Simulation summary

Crystal, Space group, Theory, Remark, Result
BiCrGeO5, "Pbam, #55", r²SCAN+U, -, max. atomic moment 2.41 Bohr magnetons; magnetisation μ0M 0.00 T; ferromagnetic stabilization energy relative to the lowest competing magnetic order -41 meV per magnetic atom
Ru2SiO6, "P2_1, #4", DFT-r2SCAN, -, max. atomic moment 0.94 Bohr magnetons; magnetisation μ0M 0.00 T; absolute spin polarisation at the Fermi level 0.00 %
Fe2CoNi2Pt, "P4/mmm, #123", DFT-r2SCAN, -, max. atomic moment 3.08 Bohr magnetons; magnetisation μ0M 1.57 T; absolute spin polarisation at the Fermi level 66 %; ferromagnetic stabilization energy relative to the lowest competing magnetic order 6 meV per magnetic atom
PtAlCrSe4, "P3m1, #156", r²SCAN+rVV10, the magnetic order is undecided, max. atomic moment 3.00 Bohr magnetons; magnetisation μ0M 0.07 T; absolute spin polarisation at the Fermi level 17 %; ferromagnetic stabilization energy relative to the lowest competing magnetic order 0.0 meV per magnetic atom